Calculations on Y4Pt3Zn [Pmm2] with r2SCAN yield an unscreened plasma frequency of 3.59 eV, a root mean square (RMS) electron velocity on the Fermi surface of 4.48 ×10⁵ m/s, a product of electrical resistivity ρ and carrier mean free path λ of 18.6 ×10⁻¹⁶ Ω m², a minimum plasma frequency of 2.38 eV, a largest intraband plasma frequency of 4.11 eV and a ρλ product along the best axis of 13.7 ×10⁻¹⁶ Ω m².
With r2SCAN, we obtain for Hf<sub>3</sub>Zr<sub>2</sub>In<sub>3</sub> [Pmmm] an unscreened plasma frequency of 3.24 eV, a root mean square (RMS) electron velocity on the Fermi surface of 3.38 ×10⁵ m/s, a product of electrical resistivity ρ and carrier mean free path λ of 17.1 ×10⁻¹⁶ Ω m², a minimum plasma frequency of 2.58 eV, a largest intraband plasma frequency of 3.74 eV and a ρλ product along the best axis of 13.5 ×10⁻¹⁶ Ω m².
Calculations on Na<sub>2</sub>AgUSe<sub>4</sub> [P2/m] with r²SCAN+rVV10 yield an unscreened plasma frequency of 1.20 eV, a root mean square (RMS) electron velocity on the Fermi surface of 1.70 ×10⁵ m/s, a product of electrical resistivity ρ and carrier mean free path λ of 65.7 ×10⁻¹⁶ Ω m², a minimum plasma frequency of 0.36 eV, a largest intraband plasma frequency of 1.49 eV and a ρλ product along the best axis of 44.4 ×10⁻¹⁶ Ω m².
With r2SCAN, we obtain for LaAuGe [P6<sub>3</sub>mc] an unscreened plasma frequency of 1.55 eV, a root mean square (RMS) electron velocity on the Fermi surface of 3.32 ×10⁵ m/s, a product of electrical resistivity ρ and carrier mean free path λ of 86.6 ×10⁻¹⁶ Ω m², a minimum plasma frequency of 0.94 eV, a largest intraband plasma frequency of 1.77 eV and a ρλ product along the best axis of 68.6 ×10⁻¹⁶ Ω m².
Calculations on HfMoCu [P4/nmm] with r2SCAN yield an unscreened plasma frequency of 4.69 eV, a root mean square (RMS) electron velocity on the Fermi surface of 5.64 ×10⁵ m/s, a product of electrical resistivity ρ and carrier mean free path λ of 13.1 ×10⁻¹⁶ Ω m², a minimum plasma frequency of 3.38 eV, a largest intraband plasma frequency of 5.22 eV and a ρλ product along the best axis of 10.6 ×10⁻¹⁶ Ω m².
With r2SCAN, we obtain for Pd<sub>9</sub>Bi<sub>2</sub>Te [P4/mmm] an unscreened plasma frequency of 3.49 eV, a root mean square (RMS) electron velocity on the Fermi surface of 2.91 ×10⁵ m/s, a product of electrical resistivity ρ and carrier mean free path λ of 14.0 ×10⁻¹⁶ Ω m², a minimum plasma frequency of 3.46 eV, a largest intraband plasma frequency of 3.54 eV and a ρλ product along the best axis of 13.7 ×10⁻¹⁶ Ω m².
With r²SCAN+rVV10, we obtain for La<sub>4</sub>Bi<sub>2</sub>SbP [P2/m] an unscreened plasma frequency of 1.05 eV, a root mean square (RMS) electron velocity on the Fermi surface of 3.94 ×10⁵ m/s, a product of electrical resistivity ρ and carrier mean free path λ of 186 ×10⁻¹⁶ Ω m², a minimum plasma frequency of 0.98 eV, a largest intraband plasma frequency of 1.14 eV and a ρλ product along the best axis of 165 ×10⁻¹⁶ Ω m².
With r2SCAN, we obtain for Mg<sub>7</sub>Pt<sub>2</sub>Au<sub>2</sub> [Imm2] an unscreened plasma frequency of 5.27 eV, a root mean square (RMS) electron velocity on the Fermi surface of 7.93 ×10⁵ m/s, a product of electrical resistivity ρ and carrier mean free path λ of 14.8 ×10⁻¹⁶ Ω m², a minimum plasma frequency of 4.77 eV, a largest intraband plasma frequency of 5.83 eV and a ρλ product along the best axis of 12.7 ×10⁻¹⁶ Ω m².
With r2SCAN, we obtain for Na<sub>2</sub>AgNpSe<sub>4</sub> [P2/m] an unscreened plasma frequency of 1.24 eV, a root mean square (RMS) electron velocity on the Fermi surface of 2.07 ×10⁵ m/s, a product of electrical resistivity ρ and carrier mean free path λ of 73.0 ×10⁻¹⁶ Ω m², a minimum plasma frequency of 0.82 eV, a largest intraband plasma frequency of 1.56 eV and a ρλ product along the best axis of 48.2 ×10⁻¹⁶ Ω m².
With r2SCAN, we obtain for In<sub>7</sub>Ga<sub>2</sub>Bi<sub>2</sub> [C2/m] an unscreened plasma frequency of 6.27 eV, a root mean square (RMS) electron velocity on the Fermi surface of 9.59 ×10⁵ m/s, a product of electrical resistivity ρ and carrier mean free path λ of 12.7 ×10⁻¹⁶ Ω m², a minimum plasma frequency of 5.59 eV, a largest intraband plasma frequency of 6.86 eV and a ρλ product along the best axis of 11.1 ×10⁻¹⁶ Ω m².
Calculations on TiMnB [P-62m] with r2SCAN yield an unscreened plasma frequency of 3.72 eV, a root mean square (RMS) electron velocity on the Fermi surface of 3.90 ×10⁵ m/s, a product of electrical resistivity ρ and carrier mean free path λ of 15.2 ×10⁻¹⁶ Ω m², a minimum plasma frequency of 1.74 eV, a largest intraband plasma frequency of 5.96 eV and a ρλ product along the best axis of 6.41 ×10⁻¹⁶ Ω m².
Calculations on CrRhZnGa [F-43m] with r2SCAN yield an unscreened plasma frequency of 5.44 eV, a root mean square (RMS) electron velocity on the Fermi surface of 7.10 ×10⁵ m/s, a product of electrical resistivity ρ and carrier mean free path λ of 12.4 ×10⁻¹⁶ Ω m² and a current spin polarization of -16 %.